Calculated properties

At the GGA-PBEsol level, the band of the bend of SiH bonded to three Si (4 modes per cell) at the reacting site before the step AsH3(g) → AsH2* + H* (at two bonded surface atoms (bare Si and bare Si)) on otherwise H-covered Si(110) (1.3 nm² cell) (remark: not checked against measurements) shows an infrared intensity (per cell, field normal to the surface) of 1.4 km/mol.
At the GGA-PBEsol level, the band of the symmetric N-H stretch of weakly hydrogen-bonded NH2 bonded to Si (the higher in wavenumber of 2 such; 3 modes per cell) at the reacting site before the step N-H* + HfCl4 → N-HfCl3* + HCl on (101) surface of α-cristobalite SiO2 with 4.9 NH2 groups per nm² (lateral cell size 1.6 nm²) (remark: not checked against measurements; one of several forms of this termination) shows an infrared intensity (per cell, field normal to the surface) of 0.7 km/mol.